IrCl(CO)3 + SiH4 → IrH(SiH3)Cl(CO)3 (gas phase, oxidative addition) was studied in PW6B95-D3(BJ)//ωB97X-D3(BJ) (remark: the same calculation in ωB97M-V missed its lab check on transition metals' reaction enthalpies), where its heat of reaction ΔH at 298 K equals -39.7 kJ/mol.
Within DFT-HSE06, AlN (wurtzite), Sc content 45.8% of cation sites (stress-free, one quasi-random Al26Sc22N48 cell) (remark: the same calculation in r2SCAN+rVV10 missed its lab check) is found to have an ε_xx^∞ (x ⊥ c) of 4.95 and an ion-clamped dielectric constant parallel to c of 5.22.
the aqueous cleavage of the Ti-N bond of TiF3-NH2 (a cluster model of the oxidised surface of a nitride of Ti) by F⁻ (3 further explicit waters, etchant at 1 mol/L, a path on which the metal first binds the new group) was studied in ωB97M-V/SMD//B3LYP-D4 (remark: this method missed its lab check; the metal has fewer neighbors than in many solids, so may react far more easily than its film; the metal may hold too few waters; ωB97M-V's barriers on metals are below measured ones), where its maximum Gibbs energy rise from the reactants or any minimum to a later transition state at 25 °C equals 41.4 kJ/mol and its log10 of the per-bond transition state theory rate in s⁻¹ at 25 °C in 1 M etchant equals 5.5.
the aqueous reaction H3PO4 + Y(OH)2(OSi(OH)3)(H2O) → Y(OH)2(OP(O)(OH)2)(H2O) + Si(OH)4 (undissociated molecules at 1 mol/L in pure water, no explicit solvent) was studied in ωB97M-V/C-PCM//B3LYP-D4 (remark: checked against only a few measurements), where its Gibbs free energy of reaction at 25 °C equals -20.6 kJ/mol.
indium monophosphide in F-43m (in shear on (001) along [110], other stresses relaxed) was studied in DFT-r2SCAN, where its true stress in shear at 21% strain equals 8.36 GPa, its true stress in shear at 24.5% strain equals 9.19 GPa, its true stress in shear at 28% strain equals 9.77 GPa, its true stress in shear at 31.5% strain equals 10.0 GPa, its true stress in shear at 35% strain equals 9.91 GPa and its true stress in shear at 38.5% strain equals 8.75 GPa.
Within RPBE, Ru at the Rh(111)/TiN(111) coincidence interface with Ti-terminated TiN (one solute atom per 1.00 nm², matched at 16:13 surface cells, rotated by 13.9°, TiN strained by -0.4% and -0.4%) (remark: not checked against measurements; an idealized interface, with no sites tried inside the TiN) is found to have a segregation energy at the preferred site with respect to the substitutional position in bulk Rh (negative = exothermic) of 0.08 eV.
The reaction O-H* + SnCl4 → O-SnCl3* + HCl on a-HfO2 with an OH site density of 6.7 sites/nm² (1.19 nm² cell, gas at 10 Pa) was studied in transition-state theory on HSE06-D3(BJ)//r2SCAN+rVV10 (remark: r2SCAN+rVV10 missed its lab check on sticking probabilities; a lower path may exist; one patch of a glass that a learned potential made; the saddle may be that of another motion), where its log10 of the site-normalised net rate (s⁻¹) at 150 °C, parallel reactions not considered equals -3.9, its log10 of the site-normalised net rate (s⁻¹) at 250 °C, parallel reactions not considered equals -0.6, its log10 of the site-normalised net rate (s⁻¹) at 350 °C, parallel reactions not considered equals 1.7 and its log10 of the site-normalised net rate (s⁻¹) at 450 °C, parallel reactions not considered equals 3.3.
Mg/V co-doped rocksalt AlN with 16.7% Mg and 8.33% V on the cation sites (stress-free, one quasi-random Al36Mg8V4N48 cell) was studied in HSE06 on r2SCAN+rVV10 geometries (remark: not checked against measurements), where its ΔE_VBM with respect to the wurtzite phase (aligned at anion sites) equals 0.24 eV and its LUMO level relative to the wurtzite phase's LUMO, aligned at the anions equals -0.24 eV.
Within optB88-vdW//rev-vdW-DF2, the decomposition of surface-bound CH3CH2CH2CH to surface-bound CH3CH2CH2C and hydrogen adatom on Rh(211) (remark: the same calculation in rev-vdW-DF2 missed its lab check) is found to have an E_a from the adsorbed reactant of 0.32 eV.
A Cl atom (bonded to Ta, and to Ti of the surface; one of 4 alike) of intact adsorbed TaCl5 on clean C54-TiSi2(001) (coverage 0.64 per nm²) was studied in r2SCAN+rVV10 (remark: the thin slab distorts; the surface is metastable, as it has a lower form; at best metastable, as a reacted form is lower), where its bond distance R(Cl–Ta) equals 2.66 Å, its r(Cl_ads–Ti_surf) equals 2.65 Å and its height relative to the topmost heavy atom of the surface before adsorption equals 2.3 Å.
Within ωB97M-V//PBE0-D3(BJ), the gas-phase reaction La(NH2)3 → La(NH2)2 + NH2 (remark: not checked against measurements) is found to have a bond dissociation enthalpy, ΔH_298 of 399.5 kJ/mol, a free energy change ΔG for the reaction at 298 K, 1 bar of 351 kJ/mol, a free energy change ΔG for the reaction at 500 K, 1 bar of 317 kJ/mol and a free energy change ΔG for the reaction at 700 K, 1 bar of 284 kJ/mol.
Within r2SCAN with spin–orbit coupling + Boltzmann transport with a constant relaxation time, nickel diarsenide in Pbca (r2SCAN structure, axes a < b < c) (remark: the same calculation in r2SCAN missed its lab check on Hall coefficients for a constant mean free path; a component's sign depends on the scattering that is assumed) is found to have an initial slope dρ_H/dB of the ordinary Hall resistivity for B ∥ a at 295 K (negative if electron-like) of -16.9 ×10⁻¹⁰ m³/C, an ordinary Hall coefficient for B ∥ b and ω_cτ ≪ 1 at 295 K (R_H < 0 for electrons) of -5.22 ×10⁻¹⁰ m³/C, an ordinary weak-field Hall coefficient at 295 K with the field along the c axis (negative for electron-like carriers) of -2.99 ×10⁻¹⁰ m³/C and a directionally averaged low-field Hall coefficient R_0 at T = 295 K of -8.35 ×10⁻¹⁰ m³/C.
Within r2SCAN+rVV10, the reaction F(g) → F(surface) on F adsorbed on clean TiN(100), coverage 1.4 nm⁻² (0.71 nm² cell) (remark: not checked against measurements) is found to have an integral reaction energy at this coverage, averaged from zero coverage of -5.53 eV.
The etch step (*C)2SiH2 + H(g) → (*C)SiH3 + *C• (H• breaking the Si-C back bond, from the Si side; once the site has reacted with 1 H2) on 4H-SiC(0001):H (1 H per top Si) (0.98 nm² cell) was studied in HSE06-D3(BJ)//r2SCAN+rVV10 (remark: not checked against measurements; on the hexagonally stacked one of this polytype's two terraces; other bonds change too), where its reaction energy from separated reactants to product equals -0.16 eV.
Within DFT-r2SCAN, Al in Fm-3m (under a constant hydrostatic pressure of 8 GPa, in shear on (111) along [11-2], other stresses relaxed, stress and strain counted from the hydrostatic state) (remark: past the first instability in r2SCAN) is found to have a stiffness of the softest long-wavelength acoustic mode at a shear strain of 17.5% of 4.5 GPa.
Si-terminated CaF2-type CoSi2(111) with a single C atom adsorbed per surface supercell (cut with its top layer 0.77 Å above the next (Co) layer, 147 Å² surface cell) was studied in DFT-r2SCAN (remark: not checked against measurements), where its share of surface-reflected electrons that conserve k∥ equals 0.71 and its fraction of electrons reflected into a different band equals 0.49.
Within DD-RSH-CAM, bromine substituting for selenium (Br_{Se}) in As1 Ge1 Se1 in Pnna (remark: a further charge may be stable; this method missed its lab check) is found to have a max. stable charge state q of 1 e and a lower end of the stable charge-state range of -1 e.
Within ωB97M-V//ωB97X-D3(BJ), gaseous W(CO)5(N2)⁻ (in loosely held pieces, anion of: pentacarbonyl(dinitrogen)tungsten) is found to have a ground state multiplicity M of 2.
gaseous Si(SiH3)Cl (name: chloro(silyl)silicon) was studied in ωB97M-V//ωB97X-D3(BJ) (remark: not checked against measurements), where its EA (vertical) equals 1.32 eV, its EA (adiabatic) equals 1.56 eV and its vertical photodetachment energy of the anion equals 1.74 eV.
The reaction aniline → NHPh* + H* (by N-H scission) on clean (111) surface of copper (0.88 nm² cell, gas at 10 Pa) was studied in transition-state theory on rev-vdW-DF2//r2SCAN+rVV10 (remark: this method missed its lab check on sticking probabilities), where its Arrhenius activation energy at 250 °C, relative to the adsorbed state equals 1.15 eV, its log10 of the surface reaction rate constant relative to the adsorbed state, k in s⁻¹, T = 250 °C equals 1.4, its decadic logarithm of the reverse reaction rate constant, k in s⁻¹, at 250 °C equals 5.9 and its lg of the reactive collision probability at the surface at 250 °C equals -8.5.
Te-doped m-ZrO2 (P21/c), 3.12 cat% Te (stress-free, one quasi-random Zr31TeO64 cell) was studied in r2SCAN+rVV10 (remark: not checked against measurements), where its K_VRH equals 175 GPa and its VRH shear modulus equals 90 GPa.
Within DD-PBE0, fluorine interstitial defect in a-In-Zn-O, In/Zn = 5/1 (at a site where it rests at charge -1 as a fluoride ion, with F bonded to In at 2.11 Å, In at 2.12 Å, Fermi level at the conduction band minimum, against ½F2) (remark: a learned potential made the glass; not checked against measurements; one site in one model) is found to have a defect formation energy, q = -1 of -3.18 eV.
Y on Zn's site in ZnInGaO4 in R3m (with the pure elements as reservoirs) was studied in rev-vdW-DF2 with HSE06 band edges (remark: not checked against measurements), where its energy of defect formation with the Fermi level at the gap centre equals -5.29 eV and its most stable charge state with the Fermi level at midgap equals 1 e.
O-deficient, Gd-doped monoclinic ZrO2 (P21/c), 6.25% of cation sites holding Gd and 1.56% of O sites empty for charge neutrality (clamped to the polar phase's (001) plane at -1% biaxial strain, in its own lowest orientation, one quasi-random Zr30Gd2O63 cell) was studied in DFT-PBEsol (remark: not checked against measurements), where its shortest pseudocubic lattice parameter equals 5.026 Å, its median of the three pseudocubic lattice parameters equals 5.210 Å and its largest pseudocubic lattice parameter equals 5.367 Å.